CrTiO4 (space group C2/m) / r²SCAN+U shifted to the HSE06 gap / static index of refraction (electronic only): 2.41 / optical dielectric constant: 5.83 / refractive index n (λ = 589 nm): 2.78 / double refraction at long wavelengths: 0.345 / birefringence at 589 nm: 0.580 / direct absorption onset at α = 1 μm⁻¹: 2.24 eV
C₁₁H₁₀N₂O₃ (space group P2₁/m, No. 11) / r²SCAN+rVV10 / N 2p PDOS per atom integrated over occupied states: 2.7 / occupied N 2p band center relative to the valence band maximum: -6.07 eV
Sc₅Pd₆Cu intermetallic (space group Immm, No. 71) / DFT (r2SCAN) / Im ε_inter at ħω = 0.5 eV: 99 / Im ε_inter at ħω = 0.75 eV: 48 / Im ε_inter at ħω = 1 eV: 21 / Im ε_inter at ħω = 1.25 eV: 12 / Im ε_inter at ħω = 1.5 eV: 7.9 / Im ε_inter at ħω = 2 eV: 6.3
lithium copper platinum oxide (Li₂CuPtO₄) (space group P2/m, No. 10) / DFT (r2SCAN) / me*: 7.80 m0
Ti₄Ca₄GeSi₃O₂₀ (space group P1, No. 1) / DFT (r2SCAN) / electron effective mass mn* (density of states): 2.7 m0 / conduction band effective density of states Nc at 300 K: 1.1e+20 cm^-3 / energy separation to the next conduction band: 0.06 eV / effective mass of holes: 3.7 m0 / m*_DOS,h: 6.2 m0 / Nv at 300 K: 3.9e+20 cm^-3
C₄H₈CdO₆ (space group P2₁/c, No. 14) / r²SCAN+rVV10 / principal component of the electric field gradient at the cadmium site: 7.83 ×10²¹ V/m² / η of the EFG at Cd: 0.65
iron vanadium oxide (FeV₃O₈) (space group C2, No. 5) / r²SCAN+U / μ_Fe: 3.76 Bohr magnetons
La₃As₂Se (space group Immm, No. 71) / r²SCAN+rVV10 / E_f: -2.04 eV atom⁻¹
Rb3LiSe2 (space group Ibam) / r²SCAN+rVV10 shifted to the HSE06 gap / direct absorption onset at α = 1 μm⁻¹: 2.79 eV / calculated absorption onset relative to the band gap: 0.13 eV / direct absorption onset at α = 10 μm⁻¹: 3.62 eV / direct-transition absorption coefficient α(589 nm): 0.00 per μm / ideal solar cell efficiency η (thickness L = 0.5 μm, direct absorption): 6.9 %
calcium vanadium chloride (Ca₃VCl₈) (space group R3̄m, No. 166) / r²SCAN+U+rVV10 / energy separation to the next valence band of the same spin: 0.03 eV
BiMnO₅P (space group P1̄, No. 2) / r²SCAN+U / me*: 1.50 m0
Sr₃Mg₂Ga₉ intermetallic (space group Immm, No. 71) / DFT (r2SCAN) / unscreened plasma energy of the conduction electrons: 4.11 eV / smallest eigenvalue of the unscreened plasma frequency tensor: 3.47 eV / first (lowest) plasmon energy: 12.86 eV / solar absorptance of an opaque sample: 39 % / daylight transmission at 10 nm thickness: 15 % / energy width ΔE of the hyperbolic window: 0.00 eV
cadmium indium fluoride (CdIn₂F₈) (space group C2/m, No. 12) / hybrid DFT (HSE06) / calculated direct band gap: 5.66 eV / bandgap calculated with spin–orbit coupling (SOC): 5.58 eV
calcium aluminum antimonide (Ca₅Al₂Sb₆) (space group Pbam, No. 55) / r²SCAN+rVV10 / E_f: -0.95 eV atom⁻¹
CuGe₂Te₄ (space group P4̄2m, No. 111) / r²SCAN+rVV10 / ωp: 3.23 eV / root mean square (RMS) electron velocity on the Fermi surface: 5.38 ×10⁵ m/s / ρ·λ: 25.9 ×10⁻¹⁶ Ω m² / plasma frequency along the direction where it is lowest: 3.18 eV / maximum plasma energy ħω_p: 3.31 eV / product of resistivity and electron mean free path along the most favourable axis: 24.5 ×10⁻¹⁶ Ω m²
Hf2ZrFeCu2Al3 (space group Amm2) / DFT (r2SCAN) / net spin moment: 0.00 μ_B/atom